Relaxed structures from a DFT study of these cases:
- a Si dangling bond (backed by three C) with Sb in place of the Si near the interface of nitrided SiO2 on the polar faces of 4H-SiC
- a Si dangling bond (backed by three C) near the interface of nitrided SiO2 on the polar faces of 4H-SiC

They can include metastable forms and reference structures, such as a clean host or a free molecule. Learned potentials proposed many of the starting structures, and made any amorphous part.

A periodic cell (C83H2N13O62SbSi121, charge +1, net moment 1 μB), relaxed in r2SCAN:
282
Lattice="11.0972 0 0 -0.4268 11.089 0 -0.4669 -0.38 26.8402" pbc="T T T"
C 7.986 0.701 0.545
C 2.026 2.058 0.714
C 3.287 7.288 0.693
C 0.209 7.948 0.685
C 10.129 2.939 0.796
C 6.342 6.515 0.755
N 5.006 1.377 0.925
C 1.216 5.057 0.863
N 8.375 8.786 0.888
N 5.406 9.566 0.867
N 2.451 10.249 0.942
N 10.544 10.97 0.898
N 7.095 3.607 0.972
N 4.194 4.284 0.974
N 9.251 5.824 1.008
Si 9.729 1.135 1.305
Si 6.681 1.901 1.348
Si 5.028 7.852 1.276
Si 1.995 8.55 1.329
Si 10.047 9.288 1.292
Si 7.104 10.007 1.25
Si 1.577 0.324 1.357
Si 3.757 2.587 1.358
Si 0.764 3.331 1.422
Si 8.777 4.135 1.428
Si 5.843 4.776 1.433
Si 2.945 5.514 1.423
Si 8.05 7.076 1.401
Si 4.14 10.758 1.358
Si -0.157 6.249 1.463
C 9.685 1.133 3.213
C 6.711 1.856 3.243
C 4.995 7.772 3.198
C 1.994 8.497 3.23
C 10.127 9.238 3.211
C 7.13 10.028 3.186
C 4.143 10.733 3.25
C 1.579 0.377 3.251
C 3.714 2.591 3.259
C 0.747 3.333 3.292
C 8.832 4.087 3.299
C 5.857 4.827 3.303
C 2.884 5.563 3.294
C -0.118 6.287 3.317
C 7.981 7.057 3.279
Si 8.839 10.486 3.841
Si 6.278 0.14 3.874
Si 3.288 0.869 3.887
Si 0.301 1.604 3.88
Si 8.408 2.352 3.884
Si 5.427 3.089 3.895
Si 2.455 3.828 3.908
Si 10.549 4.56 3.917
Si 7.558 5.328 3.917
Si 4.585 6.063 3.9
Si 1.593 6.786 3.903
Si 9.691 7.538 3.901
Si 6.7 8.297 3.855
Si 3.712 9.005 3.859
Si 0.723 9.738 3.869
C 6.277 0.138 5.782
C 3.292 0.873 5.787
C 0.302 1.607 5.777
C 8.414 2.351 5.783
C 5.434 3.093 5.789
C 2.45 3.834 5.796
C 10.55 4.568 5.801
C 7.559 5.324 5.803
C 4.582 6.064 5.793
C 1.59 6.791 5.798
C 9.69 7.537 5.793
C 6.696 8.282 5.771
C 3.713 9.004 5.773
C 0.728 9.736 5.773
C 8.837 10.48 5.754
Si 1.583 0.37 6.392
Si 9.692 1.11 6.386
Si 6.709 1.86 6.409
Si 3.729 2.6 6.405
Si 0.738 3.335 6.401
Si 8.835 4.084 6.398
Si 5.854 4.824 6.414
Si 2.878 5.563 6.408
Si -0.126 6.303 6.402
Si 7.98 7.05 6.41
Si 4.996 7.784 6.41
Si 2.01 8.513 6.414
Si 10.119 9.258 6.403
Si 7.13 9.999 6.398
Si 4.143 10.729 6.406
C 1.587 0.366 8.279
C 9.693 1.106 8.273
C 6.708 1.865 8.307
C 3.735 2.604 8.29
C 0.739 3.338 8.288
C 8.83 4.09 8.278
C 5.85 4.824 8.311
C 2.88 5.563 8.295
C -0.131 6.31 8.286
C 7.982 7.046 8.314
C 4.994 7.78 8.313
C 2.007 8.513 8.322
C 10.12 9.261 8.306
C 7.128 9.997 8.304
C 4.142 10.728 8.312
Si -0.113 -0.104 8.928
Si 7.99 0.633 8.924
Si 4.999 1.369 8.934
Si 2.037 2.08 8.883
Si 10.098 2.84 8.86
Si 7.134 3.596 8.929
Si 4.146 4.327 8.943
Si 1.166 5.095 8.884
Si 9.271 5.805 8.921
Si 6.273 6.548 8.937
Si 3.289 7.281 8.949
Si 0.293 8.023 8.944
Si 8.415 8.774 8.931
Si 5.421 9.498 8.939
Si 2.431 10.238 8.949
C 10.092 2.839 10.714
C -0.106 -0.095 10.841
C 7.993 0.643 10.835
C 4.996 1.369 10.836
C 2.048 2.07 10.75
C 7.142 3.604 10.831
C 1.169 5.108 10.75
C 9.278 5.8 10.835
C 6.276 6.549 10.848
C 8.415 8.781 10.84
C 4.15 4.33 10.859
C 3.277 7.272 10.873
C 0.278 8.019 10.86
C 5.417 9.487 10.858
C 2.426 10.231 10.868
Si 0.737 3.336 11.151
Si 9.719 1.15 11.433
Si 6.7 1.883 11.439
Si 8.871 4.062 11.434
Si 7.993 7.047 11.417
Si 7.124 10.004 11.434
Si 1.593 0.398 11.501
Si 3.707 2.602 11.463
Si 5.865 4.822 11.48
Si 2.845 5.537 11.489
Si -0.113 6.277 11.484
Si 4.989 7.756 11.48
Si 1.979 8.501 11.487
Si 10.122 9.285 11.475
Si 4.139 10.733 11.463
C 0.742 3.33 12.877
C 9.749 1.191 13.336
C 6.686 1.916 13.311
C 8.084 6.984 13.285
C 7.143 10.134 13.331
C 3.692 2.614 13.377
C 8.92 4.036 13.358
C 5.905 4.842 13.402
C 2.814 5.489 13.43
C -0.105 6.245 13.448
C 4.851 7.692 13.426
C 1.941 8.492 13.375
C 10.107 9.315 13.391
C 4.14 10.719 13.359
C 1.595 0.419 13.501
Si 6.244 0.219 13.95
Si 0.373 1.847 13.906
Si 8.417 2.359 13.932
Si 2.214 3.73 13.896
Si -0.361 4.379 13.911
Si 7.68 5.284 13.93
Si 3.627 9.009 13.938
Si 3.333 0.895 14.019
Si 5.42 3.139 14.002
Si 9.727 7.569 13.96
Si 8.847 10.6 13.951
Si 4.516 5.926 14.068
Si 1.576 6.731 14.095
Si 0.706 9.753 14.081
Sb 6.717 8.276 14.284
C 0.743 3.3 15.203
O 7.944 5.447 15.546
O 3.642 0.973 15.642
O 8.397 2.196 15.572
O 3.463 8.97 15.563
O 8.561 10.745 15.587
N 6.305 0.419 15.695
O 4.541 5.678 15.709
N 9.467 7.78 15.669
N 5.378 3.109 15.762
N 0.713 9.428 15.826
N 1.636 6.803 15.87
Si 7.929 0.765 16.211
Si 5.055 1.473 16.313
H 0.73 3.272 16.292
Si 2.116 8.449 16.314
Si 8.989 6.304 16.445
O 10.368 5.444 16.684
Si 10.454 8.783 16.714
Si 5.008 4.495 16.754
Si 0.617 6.256 17.188
O 6.123 5.182 17.718
O 0.013 7.68 17.718
O 7.912 0.866 17.785
O 3.912 3.93 17.844
O 8.226 6.764 17.759
O 2.579 8.433 17.835
O 9.727 9.682 17.84
O 4.909 1.522 17.925
Si 6.877 6.349 18.544
O 1.159 5.658 18.611
O 5.97 7.685 18.687
O 0.293 0.628 18.808
Si 3.993 2.591 18.774
O 2.512 1.987 18.971
Si 10.007 10.469 19.229
Si 7.619 0.392 19.299
O 6.031 10.341 19.335
Si 2.47 8.855 19.381
O 2.09 10.424 19.398
Si 1.72 0.737 19.578
O 9.009 -0.221 19.805
Si 5.542 8.836 19.754
O 7.438 5.808 19.945
Si 0.682 6.371 20.04
O 3.953 8.76 19.998
O 7.403 1.747 20.143
O 10.141 6.213 20.116
O 1.427 7.833 20.097
O 4.625 2.814 20.231
O -0.379 9.8 20.559
Si 8.808 5.52 20.767
O 8.928 3.893 20.876
O 6.234 8.436 21.149
O 1.393 0.867 21.171
Si 7.917 2.712 21.355
O 1.194 5.644 21.395
Si 5.128 2.619 21.755
Si 0.201 10.667 21.833
O 6.547 3.389 21.916
O 5.439 1.074 22.155
O 8.574 6.147 22.225
O 7.583 10.424 22.157
O 8.649 1.831 22.502
Si 6.599 9.201 22.512
O 10.515 0.028 22.777
O 3.981 3.119 22.759
O 1.263 9.903 22.79
Si 8.962 0.32 23.004
Si 1.294 5.777 23.002
O 5.296 9.804 23.245
O 2.35 6.918 23.441
Si 5.273 0.235 23.532
Si 7.727 6.612 23.5
O 7.332 8.165 23.465
O 1.829 4.369 23.557
O 6.396 5.704 23.666
O -0.1 6.127 23.73
O 3.711 0.229 23.862
Si 3.184 3.66 24.046
Si 2.033 10.356 24.153
O 8.614 0.003 24.57
O 4.591 7.317 24.698
O 6.133 0.862 24.777
O 4.199 4.679 24.786
Si 5.297 5.86 24.829
O 8.635 6.535 24.815
Si 2.993 7.523 24.787
O 2.572 9.058 24.927
O 1.5 0.127 25.121
O 2.65 2.53 25.074
Si 10.126 6.049 25.093
O -0.056 2.156 25.205
O 8.266 2.363 25.346
Si 7.595 0.862 25.509
O 9.98 4.466 25.459
Si 1.421 1.648 25.676
Si 9.732 2.908 25.815
O 2.525 6.702 26.117
O -0.285 7.142 26.118
O 6.134 5.86 26.207
H 0.793 4.683 26.613

A periodic cell (C83H2N13O62SbSi121, charge +1, net moment 1 μB), relaxed in HSE06:
282
Lattice="11.0972 0 0 -0.4268 11.089 0 -0.4669 -0.38 26.8402" pbc="T T T"
C 7.991 0.699 0.561
C 2.033 2.059 0.73
C 3.29 7.291 0.704
C 0.207 7.943 0.693
C 10.132 2.938 0.819
C 6.339 6.516 0.764
N 5.009 1.376 0.95
C 1.216 5.058 0.885
N 8.376 8.786 0.912
N 5.408 9.565 0.893
N 10.547 10.969 0.921
N 7.098 3.607 0.996
N 4.196 4.283 0.997
N 9.25 5.823 1.032
N 2.453 10.248 0.964
Si 9.732 1.133 1.324
Si 5.029 7.853 1.301
Si 1.994 8.549 1.345
Si 10.049 9.286 1.311
Si 7.106 10.007 1.272
Si 1.58 0.323 1.375
Si 6.685 1.901 1.367
Si 3.762 2.588 1.38
Si 0.768 3.33 1.44
Si 8.778 4.135 1.449
Si 2.949 5.516 1.44
Si 8.048 7.076 1.419
Si 4.142 10.757 1.382
Si 5.845 4.777 1.452
Si -0.159 6.248 1.482
C 9.686 1.132 3.229
C 4.995 7.773 3.216
C 1.994 8.496 3.243
C 10.128 9.238 3.225
C 7.131 10.029 3.202
C 1.581 0.378 3.265
C 6.713 1.855 3.259
C 3.716 2.591 3.276
C 0.749 3.333 3.308
C 8.834 4.087 3.317
C 5.859 4.828 3.319
C 2.885 5.565 3.309
C -0.118 6.287 3.334
C 7.98 7.057 3.295
C 4.144 10.732 3.268
Si 6.279 0.14 3.888
Si 3.289 0.869 3.901
Si 0.302 1.604 3.892
Si 8.41 2.352 3.898
Si 5.429 3.089 3.907
Si 2.457 3.829 3.92
Si 10.55 4.56 3.929
Si 7.559 5.329 3.93
Si 4.586 6.063 3.914
Si 1.593 6.786 3.915
Si 9.691 7.538 3.913
Si 6.7 8.298 3.869
Si 3.711 9.005 3.872
Si 0.724 9.738 3.88
Si 8.84 10.486 3.853
C 6.278 0.138 5.792
C 3.293 0.873 5.797
C 0.303 1.606 5.786
C 8.415 2.35 5.792
C 5.435 3.094 5.798
C 2.451 3.834 5.806
C 10.552 4.568 5.81
C 7.56 5.325 5.812
C 4.583 6.064 5.803
C 1.591 6.791 5.807
C 9.689 7.537 5.801
C 6.697 8.283 5.781
C 3.713 9.004 5.783
C 0.729 9.735 5.781
C 8.838 10.479 5.762
Si 1.584 0.37 6.396
Si 9.693 1.109 6.391
Si 6.71 1.86 6.414
Si 3.731 2.6 6.41
Si 0.739 3.334 6.406
Si 8.836 4.084 6.403
Si 5.854 4.824 6.42
Si 2.879 5.563 6.413
Si -0.125 6.304 6.406
Si 7.98 7.05 6.416
Si 4.996 7.785 6.416
Si 2.01 8.513 6.42
Si 10.119 9.258 6.409
Si 7.131 9.999 6.404
Si 4.143 10.729 6.412
C 1.587 0.365 8.28
C 9.693 1.105 8.274
C 6.708 1.865 8.309
C 3.737 2.605 8.292
C 0.74 3.337 8.292
C 8.83 4.089 8.279
C 5.85 4.824 8.314
C 2.882 5.563 8.297
C -0.13 6.31 8.287
C 7.983 7.046 8.317
C 4.994 7.779 8.316
C 2.007 8.512 8.325
C 10.121 9.261 8.308
C 7.129 9.997 8.307
C 4.142 10.728 8.316
Si -0.113 -0.104 8.927
Si 7.99 0.635 8.923
Si 5 1.369 8.933
Si 2.039 2.079 8.88
Si 10.097 2.839 8.856
Si 7.135 3.596 8.928
Si 4.146 4.327 8.943
Si 1.167 5.096 8.881
Si 9.273 5.803 8.92
Si 6.273 6.548 8.936
Si 3.288 7.28 8.949
Si 0.293 8.022 8.943
Si 8.415 8.774 8.93
Si 5.421 9.497 8.939
Si 2.431 10.237 8.949
C 2.05 2.068 10.744
C 10.09 2.838 10.707
C 1.169 5.11 10.744
C -0.106 -0.095 10.836
C 7.993 0.644 10.829
C 4.996 1.369 10.832
C 7.142 3.605 10.827
C 9.28 5.798 10.829
C 6.276 6.548 10.846
C 8.415 8.782 10.835
C 4.15 4.33 10.855
C 3.276 7.271 10.868
C 0.277 8.018 10.856
C 5.416 9.486 10.855
C 2.425 10.231 10.864
Si 0.737 3.336 11.133
Si 9.719 1.15 11.424
Si 6.7 1.884 11.429
Si 8.872 4.061 11.426
Si 7.997 7.045 11.4
Si 7.124 10.008 11.42
Si 1.593 0.398 11.495
Si 3.706 2.602 11.455
Si 5.865 4.821 11.474
Si 2.844 5.536 11.483
Si -0.112 6.276 11.477
Si 4.985 7.755 11.469
Si 1.979 8.5 11.477
Si 10.122 9.285 11.466
Si 4.137 10.733 11.455
C 0.74 3.331 12.858
C 9.749 1.191 13.326
C 6.684 1.916 13.3
C 8.921 4.035 13.348
C 8.091 6.98 13.27
C 7.141 10.139 13.318
C 4.138 10.718 13.348
C 3.69 2.617 13.367
C 5.906 4.841 13.394
C 2.813 5.488 13.421
C -0.106 6.244 13.437
C 4.848 7.689 13.42
C 1.939 8.489 13.364
C 10.105 9.316 13.38
C 1.592 0.42 13.488
Si 6.238 0.224 13.938
Si 0.372 1.849 13.885
Si 8.416 2.356 13.919
Si 2.209 3.73 13.878
Si -0.36 4.378 13.894
Si 7.681 5.28 13.918
Si 9.733 7.57 13.95
Si 3.622 9.01 13.928
Si 8.847 10.602 13.941
Si 3.331 0.898 14.003
Si 5.418 3.138 13.992
Si 4.514 5.917 14.061
Si 1.574 6.73 14.085
Si 0.706 9.752 14.065
Sb 6.72 8.275 14.202
C 0.741 3.299 15.176
O 7.943 5.46 15.528
O 3.457 8.965 15.55
O 3.642 0.974 15.622
O 8.395 2.192 15.556
O 8.548 10.743 15.571
N 6.3 0.421 15.679
O 4.539 5.668 15.699
N 9.458 7.789 15.654
N 5.374 3.109 15.751
N 0.709 9.425 15.803
N 1.63 6.802 15.857
Si 7.922 0.766 16.192
Si 5.051 1.475 16.296
H 0.727 3.268 16.263
Si 2.106 8.447 16.294
Si 8.987 6.312 16.43
Si 5.01 4.491 16.747
O 10.364 5.45 16.664
Si 10.455 8.784 16.695
Si 0.61 6.257 17.175
O 6.123 5.185 17.704
O 8.218 6.767 17.74
O 0.008 7.68 17.696
O 7.904 0.866 17.765
O 3.924 3.926 17.843
O 2.561 8.445 17.814
O 9.757 9.693 17.825
O 4.901 1.519 17.905
Si 6.878 6.348 18.534
O 1.146 5.661 18.6
O 5.97 7.679 18.688
O 0.282 0.645 18.81
Si 3.991 2.58 18.764
O 2.508 1.982 18.949
Si 10.01 10.475 19.22
Si 7.614 0.379 19.273
O 6.023 10.335 19.302
Si 2.458 8.858 19.36
O 2.073 10.424 19.39
Si 1.714 0.741 19.569
Si 5.532 8.838 19.738
O 8.995 -0.251 19.771
O 7.447 5.805 19.93
Si 0.677 6.371 20.031
O 3.943 8.761 19.967
O 7.407 1.725 20.13
O 10.14 6.2 20.116
O 1.416 7.835 20.073
O 4.611 2.78 20.227
O -0.381 9.827 20.561
O 8.922 3.875 20.848
Si 8.808 5.501 20.757
O 6.212 8.463 21.142
O 1.399 0.883 21.16
Si 7.91 2.699 21.335
O 1.19 5.666 21.396
Si 5.125 2.608 21.75
Si 0.203 10.694 21.831
O 6.541 3.383 21.883
O 5.445 1.074 22.174
O 8.57 6.106 22.223
O 7.613 10.412 22.156
O 8.632 1.829 22.495
Si 6.614 9.203 22.504
O 10.521 0.062 22.773
O 3.99 3.117 22.758
O 1.262 9.935 22.794
Si 8.965 0.328 23.004
Si 1.294 5.776 23.004
O 5.333 9.814 23.265
O 7.346 8.146 23.429
O 1.84 4.364 23.529
Si 7.734 6.595 23.495
O 2.339 6.915 23.458
Si 5.29 0.236 23.551
O 6.402 5.699 23.687
O -0.092 6.108 23.752
O 3.73 0.215 23.88
Si 3.188 3.662 24.039
Si 2.035 10.364 24.159
O 8.614 0.011 24.567
O 4.583 7.317 24.686
O 6.142 0.865 24.796
O 4.197 4.684 24.78
Si 5.292 5.865 24.837
O 8.644 6.535 24.808
Si 2.989 7.525 24.795
O 2.555 9.055 24.924
O 1.515 0.141 25.131
O 2.648 2.543 25.075
Si 10.128 6.046 25.109
O -0.047 2.168 25.231
O 8.28 2.359 25.367
Si 7.605 0.862 25.523
O 9.977 4.47 25.491
Si 1.43 1.659 25.69
Si 9.739 2.91 25.84
O 2.544 6.72 26.141
O -0.295 7.136 26.143
O 6.105 5.875 26.226
H 0.788 4.684 26.636

A periodic cell (C83H2N13O62SbSi121), relaxed in HSE06:
282
Lattice="11.0972 0 0 -0.4268 11.089 0 -0.4669 -0.38 26.8402" pbc="T T T"
C 7.99 0.7 0.561
C 2.032 2.06 0.731
C 3.288 7.291 0.707
C 0.205 7.943 0.696
C 10.13 2.938 0.82
C 6.337 6.517 0.767
N 5.008 1.376 0.95
C 1.214 5.058 0.885
N 8.374 8.786 0.912
N 5.406 9.565 0.894
N 10.545 10.969 0.921
N 7.096 3.607 0.995
N 4.195 4.283 0.997
N 9.247 5.823 1.032
N 2.451 10.248 0.965
Si 9.731 1.132 1.329
Si 5.027 7.854 1.307
Si 10.046 9.286 1.316
Si 7.104 10.006 1.278
Si 1.579 0.323 1.379
Si 6.683 1.901 1.371
Si 3.761 2.588 1.386
Si 0.766 3.331 1.444
Si 2.946 5.516 1.444
Si 8.046 7.076 1.424
Si 1.992 8.549 1.351
Si 4.14 10.757 1.387
Si 8.775 4.135 1.454
Si 5.843 4.777 1.456
Si -0.161 6.248 1.486
C 9.683 1.132 3.229
C 4.992 7.773 3.217
C 1.991 8.496 3.245
C 10.126 9.237 3.226
C 7.129 10.029 3.203
C 1.579 0.378 3.266
C 6.711 1.855 3.26
C 3.713 2.59 3.277
C 0.747 3.332 3.309
C 8.831 4.087 3.317
C 5.856 4.828 3.319
C 2.882 5.564 3.31
C -0.121 6.287 3.335
C 7.977 7.057 3.296
C 4.142 10.732 3.27
Si 6.276 0.139 3.894
Si 3.287 0.868 3.907
Si 0.3 1.603 3.898
Si 8.407 2.351 3.904
Si 5.427 3.089 3.912
Si 2.454 3.828 3.926
Si 10.547 4.559 3.935
Si 7.556 5.328 3.936
Si 4.583 6.063 3.92
Si 1.59 6.786 3.921
Si 9.688 7.538 3.919
Si 6.698 8.298 3.876
Si 3.708 9.005 3.879
Si 0.721 9.737 3.887
Si 8.838 10.485 3.859
C 6.275 0.137 5.793
C 3.29 0.872 5.798
C 0.299 1.605 5.786
C 8.412 2.35 5.793
C 5.433 3.093 5.798
C 2.448 3.834 5.806
C 10.548 4.568 5.811
C 7.556 5.325 5.814
C 4.58 6.063 5.804
C 1.587 6.79 5.808
C 9.686 7.536 5.803
C 6.693 8.283 5.782
C 3.709 9.003 5.784
C 0.725 9.734 5.782
C 8.834 10.478 5.763
Si 1.58 0.368 6.403
Si 9.689 1.108 6.399
Si 6.706 1.859 6.423
Si 3.728 2.6 6.416
Si 0.736 3.333 6.412
Si 8.832 4.084 6.411
Si 5.851 4.824 6.429
Si 2.876 5.563 6.42
Si -0.129 6.303 6.415
Si 7.977 7.05 6.427
Si 4.993 7.784 6.427
Si 2.006 8.512 6.428
Si 10.115 9.257 6.418
Si 7.127 9.998 6.415
Si 4.141 10.728 6.42
C 1.583 0.363 8.281
C 9.688 1.103 8.275
C 6.705 1.863 8.31
C 3.733 2.604 8.293
C 0.736 3.336 8.291
C 8.826 4.09 8.281
C 5.847 4.824 8.316
C 2.878 5.562 8.296
C -0.135 6.309 8.288
C 7.979 7.046 8.318
C 4.991 7.778 8.317
C 2.003 8.511 8.324
C 10.115 9.26 8.31
C 7.125 9.995 8.308
C 4.139 10.726 8.317
Si -0.118 -0.106 8.935
Si 7.985 0.63 8.936
Si 4.997 1.366 8.94
Si 2.035 2.077 8.885
Si 10.092 2.837 8.862
Si 7.13 3.595 8.936
Si 4.144 4.328 8.95
Si 1.163 5.096 8.886
Si 9.266 5.806 8.934
Si 8.409 8.773 8.947
Si 6.27 6.549 8.953
Si 3.285 7.279 8.959
Si 0.289 8.022 8.952
Si 5.419 9.494 8.955
Si 2.428 10.235 8.956
C 2.046 2.066 10.744
C 10.085 2.836 10.708
C 1.164 5.107 10.744
C -0.11 -0.097 10.839
C 7.986 0.637 10.83
C 4.992 1.368 10.832
C 7.138 3.603 10.827
C 9.27 5.803 10.832
C 6.272 6.549 10.849
C 8.409 8.781 10.842
C 4.147 4.33 10.857
C 3.275 7.271 10.861
C 0.273 8.018 10.857
C 5.411 9.483 10.857
C 2.421 10.229 10.865
Si 0.732 3.334 11.134
Si 9.709 1.146 11.43
Si 6.699 1.88 11.434
Si 8.867 4.065 11.429
Si 7.986 7.052 11.448
Si 1.588 0.395 11.5
Si 3.704 2.602 11.459
Si 5.865 4.826 11.48
Si 2.841 5.54 11.485
Si -0.121 6.274 11.482
Si 4.983 7.752 11.508
Si 1.978 8.495 11.481
Si 10.113 9.282 11.476
Si 7.115 10 11.465
Si 4.138 10.728 11.46
C 0.736 3.325 12.857
C 9.741 1.184 13.327
C 6.679 1.913 13.302
C 8.915 4.037 13.344
C 8.057 7.008 13.297
C 7.127 10.102 13.332
C 4.134 10.716 13.349
C 3.687 2.615 13.367
C 5.906 4.842 13.396
C 2.81 5.486 13.42
C -0.111 6.242 13.434
C 4.87 7.695 13.406
C 1.938 8.489 13.366
C 10.102 9.314 13.385
C 1.59 0.418 13.489
Si 6.25 0.203 13.931
Si 0.363 1.844 13.883
Si 8.411 2.358 13.914
Si 2.206 3.73 13.874
Si -0.367 4.376 13.885
Si 7.685 5.306 13.917
Si 9.708 7.564 13.945
Si 3.641 8.989 13.915
Si 8.817 10.586 13.936
Si 3.333 0.892 14.001
Si 5.417 3.141 13.986
Si 4.519 5.945 14.046
Si 1.57 6.729 14.078
Si 0.703 9.747 14.064
Sb 6.691 8.273 14.448
C 0.736 3.297 15.171
O 7.981 5.426 15.534
O 3.465 8.964 15.542
O 3.64 0.977 15.624
O 8.392 2.197 15.553
O 8.559 10.751 15.577
N 6.3 0.428 15.679
N 5.37 3.112 15.748
O 4.532 5.671 15.69
N 9.517 7.759 15.662
N 0.723 9.431 15.81
N 1.636 6.802 15.858
Si 7.923 0.767 16.182
Si 5.054 1.476 16.286
H 0.719 3.269 16.259
Si 2.119 8.449 16.283
Si 9.011 6.297 16.427
Si 5.008 4.5 16.731
O 10.384 5.434 16.698
Si -0.621 8.77 16.694
Si 0.625 6.259 17.178
O 6.122 5.188 17.698
O 8.242 6.752 17.742
O 0.034 7.681 17.717
O 7.912 0.876 17.761
O 3.928 3.935 17.843
O 2.576 8.45 17.809
O 9.77 9.682 17.828
O 4.903 1.522 17.902
Si 6.891 6.347 18.515
O 1.168 5.663 18.608
O 5.988 7.68 18.689
O 0.292 0.643 18.81
Si 3.998 2.587 18.753
O 2.515 1.988 18.956
Si 10.017 10.471 19.211
Si 7.625 0.385 19.262
O 6.036 10.339 19.308
Si 2.471 8.859 19.351
O 2.084 10.426 19.397
Si 1.724 0.742 19.566
Si 5.545 8.839 19.73
O 9.007 -0.242 19.769
O 7.45 5.803 19.922
Si 0.688 6.38 20.025
O 3.956 8.765 19.964
O 7.414 1.726 20.131
O 10.149 6.206 20.121
O 1.434 7.841 20.081
O 4.615 2.784 20.224
O -0.377 9.827 20.561
Si 8.811 5.508 20.747
O 8.928 3.88 20.852
O 6.218 8.464 21.141
O 1.405 0.885 21.16
Si 7.916 2.702 21.331
O 1.194 5.673 21.397
Si 5.128 2.611 21.742
Si 0.206 10.696 21.826
O 6.546 3.383 21.884
O 5.446 1.077 22.173
O 8.569 6.111 22.216
O 7.618 10.415 22.157
O 8.637 1.834 22.495
Si 6.617 9.206 22.5
O 10.526 0.065 22.773
O 3.995 3.12 22.758
O 1.263 9.938 22.795
Si 8.97 0.332 23.003
Si 1.295 5.78 23.001
O 5.337 9.818 23.263
O 7.347 8.149 23.43
Si 5.293 0.239 23.548
O 1.844 4.368 23.527
Si 7.736 6.598 23.489
O 2.338 6.919 23.462
O 6.403 5.703 23.687
O -0.09 6.108 23.754
O 3.734 0.217 23.881
Si 3.191 3.664 24.036
Si 2.037 10.368 24.158
O 8.618 0.015 24.567
O 4.583 7.32 24.684
O 6.146 0.867 24.794
O 4.198 4.687 24.779
Si 5.293 5.869 24.838
O 8.646 6.536 24.802
Si 2.989 7.529 24.798
O 2.556 9.059 24.924
O 1.517 0.146 25.13
O 2.649 2.546 25.073
Si 10.128 6.048 25.11
O -0.045 2.172 25.233
O 8.281 2.36 25.368
Si 7.607 0.863 25.525
O 9.975 4.471 25.49
Si 1.432 1.662 25.693
Si 9.739 2.912 25.845
O 2.545 6.723 26.142
O -0.297 7.139 26.143
O 6.103 5.88 26.227
H 0.786 4.683 26.636
